{"formula": "tetragonal V2Rh9Al", "sg": "P4/mmm", "xc": "HSE", "average DOS within approximately ±0.4 eV of the Fermi level [states/eV per atom]": 0.494}
{"formula": "monoclinic lutetium vanadate (LuVO4)", "sg": "P2/c", "case": "(001) slab, thickness t = 7.6 Å", "xc": "r2SCAN-L", "remark": "doubtful: it includes the strain energy of another functional's geometry", "specific surface energy [J/m^2]": 0.59}
{"formula": "W7Mo", "sg": "Im-3m", "case": "neutral W vacancy (next to 2 Mo and 6 W), 32-atom cell, Mo-rich", "xc": "SevenNet-l3i5 (machine-learned potential)", "formation energy E_f [eV]": 3.63}
{"formula": "tetragonal Zr2Co2Sn", "sg": "P4/mbm", "case": "(100) slab, thickness t = 3.5 Å", "xc": "r²SCAN", "average DOS within approximately ±0.2 eV of the Fermi level [states/eV per atom]": 0.893}
{"formula": "rhombohedral Ba2PdSe", "sg": "R-3m", "xc": "GGA-PBEsol", "hole effective mass mh* harmonically averaged over directions [mₑ]": 0.332, "VRH shear modulus G [GPa]": 17.75, "isotropic Young's modulus in the Voigt–Reuss–Hill (VRH) scheme [GPa]": 45.55, "elastic stiffness c11 [GPa]": 56.84, "elastic stiffness c12 [GPa]": 20.30}
{"formula": "orthorhombic K2LiInAs2", "sg": "Cmce", "case": "(110) slab, thickness t = 9.9 Å", "xc": "PET-MAD-S 1.6 (machine-learned potential)", "specific surface energy [J/m^2]": 0.53}
{"formula": "AgCu2O4", "sg": "C2/c", "case": "N substituting for O, 1 in 16", "xc": "r2SCAN+D4", "average DOS within approximately ±0.4 eV of the Fermi level [states/eV per atom]": 0.343}
{"formula": "monoclinic Na2ThAg2Se4", "sg": "C2/m", "case": "(001) slab, thickness t = 6.9 Å", "xc": "HSE", "E_vac − E_CBM [eV]": 2.17}
{"formula": "BaAl2Sn2", "sg": "P4/nmm", "xc": "optB88-vdW", "average DOS within approximately ±0.4 eV of the Fermi level [states/eV per atom]": 0.358}
{"formula": "Mg2Cd2S3Se", "sg": "P3m1", "case": "I substituting for S (site 2 of 3), 1 in 12", "xc": "PET-OMat-S (machine-learned potential)", "energy of substitution [eV]": 1.35}
{"formula": "orthorhombic SrMgZn2F8", "sg": "Cmmm", "case": "(100) slab, thickness t = 10.1 Å", "xc": "HISS", "theoretical smallest valence-to-conduction band gap at the same k-point [eV]": 7.061}
{"formula": "P2S3", "sg": "Pnma", "xc": "r2SCAN+D3(BJ)", "electron effective mass [mₑ]": 0.40}
{"formula": "trigonal InGa4BP6", "sg": "P3m1", "xc": "PBEsol+D3(BJ)", "theoretical widest band gap in the vicinity of the Fermi level [eV]": 0.215, "theoretical HOMO-LUMO energy gap ΔEHL [eV]": 0.215}
{"formula": "orthorhombic SrNbB4", "sg": "Cmmm", "xc": "GGA-PBEsol", "average DOS within approximately ±0.4 eV of the Fermi level [states/eV per atom]": 0.278}
{"formula": "tetragonal ordered Cd0.4Zn0.6Se", "sg": "I-4m2", "case": "(100) slab, thickness t = 8.2 Å", "xc": "LDA", "ionization potential [eV]": 5.71}
{"formula": "Hf5Te6Se2", "sg": "C2/m", "xc": "r²SCAN", "average DOS within approximately ±0.4 eV of the Fermi level [states/eV per atom]": 0.456, "ΔH_mix relative to Hf5Te8 (C2/m) and Hf5Se8 (C2/m) [meV/atom]": 7.549}
{"formula": "TiIrPdCu", "sg": "F-43m", "case": "(110) surface, 4.3 Å film", "xc": "GGA-PBEsol", "theoretical band-gap energy [eV]": 0.00}
{"formula": "rhombohedral In2Ga5Sb7", "sg": "R3m", "case": "neutral missing gallium atom (site 4 of 5), periodic cell with 42 atoms", "xc": "r²SCAN", "mean radial displacement of the defect's first coordination shell (positive outward) [Å]": -0.225, "maximum change in position of a host atom [Å]": 0.351}
{"formula": "orthorhombic CsUAgSe3", "sg": "Cmcm", "xc": "GGA-PBEsol", "average DOS within approximately ±0.4 eV of the Fermi level [states/eV per atom]": 1.007, "electron spin polarization in an energy window around EF [%]": 99.10, "largest local magnetic moment (spin contribution) [μB]": 1.930}
{"formula": "YInAlN3", "sg": "P21", "xc": "revPBE0", "theoretical widest band gap in the vicinity of the Fermi level [eV]": 3.885, "theoretical HOMO-LUMO energy gap ΔEHL [eV]": 3.885}
{"formula": "trigonal Ba2SrZr2PbO9", "sg": "P-3m1", "xc": "r²SCAN", "remark": "doubtful", "hole effective mass mh* harmonically averaged over directions [mₑ]": 1.267}
{"formula": "hexagonal Mg3YCu3", "sg": "P6_3/m", "case": "(0001) slab, thickness t = 4.4 Å", "xc": "HSE", "remark": "doubtful: it includes the strain energy of another functional's geometry", "specific surface energy [J/m^2]": 1.02}
{"formula": "cubic Rb2NbCl6", "sg": "Fm-3m", "case": "neutral interstitial helium, periodic cell with 36 atoms", "xc": "LDA", "average DOS within approximately ±0.4 eV of the Fermi level [states/eV per atom]": 0.762}
{"formula": "Sc8Bi3AsTe4", "sg": "R-3m", "case": "Cl substituting for Te (site 1 of 2), 1 in 8", "xc": "vdW-DF", "average DOS within approximately ±0.4 eV of the Fermi level [states/eV per atom]": 0.598}
{"formula": "tetragonal Cu2Te2O5Cl2", "sg": "P-4", "case": "sulfur on the chlorine site, 25% S-doped", "xc": "LDA+U", "remark": "not the ground state", "theoretical widest band gap in the vicinity of the Fermi level [eV]": 0.842, "theoretical HOMO-LUMO energy gap ΔEHL [eV]": 0.336}
{"formula": "pyrite-type plumbic oxide", "case": "cobalt on the lead site, 1 in every 8 substituted", "xc": "r2SCAN+rVV10", "remark": "doubtful: the run may have ended in a false, metastable or unconverged electronic or spin state", "energy of substitution [eV]": 1.52}
{"formula": "cubic lutetium(III) fluoride (LuF3)", "sg": "Pm-3m", "case": "neutral native fluorine interstitial, periodic cell with 32 atoms", "xc": "r²SCAN", "net magnetic moment of the simulation cell (spin only) [μB]": 1, "largest local magnetic moment (spin contribution) [μB]": 0.483}
{"formula": "monoclinic Cd3O2S", "sg": "Cc", "case": "gold on the cadmium site (next to 3 O), 1 in every 18 substituted", "xc": "GGA-PBEsol", "net magnetic moment of the simulation cell (spin only) [μB]": 0.904, "largest local magnetic moment (spin contribution) [μB]": 0.192}
{"formula": "TiCrN", "sg": "P4/nmm", "case": "(100) surface, 5.9 Å film", "xc": "GGA-PBEsol", "avg. NN distance rNN [Å]": 1.937, "film thickness measured between the outermost atomic centers [Å]": 4.367, "shortest interatomic distance d_min [Å]": 1.855}
{"formula": "monoclinic CsH2SI", "sg": "P2_1/m", "case": "tellurium on the iodine site, 1 in every 6 substituted", "xc": "HSE", "theoretical widest band gap in the vicinity of the Fermi level [eV]": 2.299, "theoretical HOMO-LUMO energy gap ΔEHL [eV]": 1.243, "net magnetic moment of the simulation cell (spin only) [μB]": 1, "largest local magnetic moment (spin contribution) [μB]": 0.573}
{"formula": "Sr3Si5", "sg": "P31m", "case": "neutral He interstitial, 24-atom cell", "xc": "r²SCAN", "maximum change in position of a host atom [Å]": 0.060}
{"formula": "trigonal Ru3Co2", "sg": "P-3m1", "case": "(10-10) slab, thickness t = 6.8 Å", "xc": "MACE-MPA-0 (machine-learned potential)", "specific surface energy [J/m^2]": 2.45}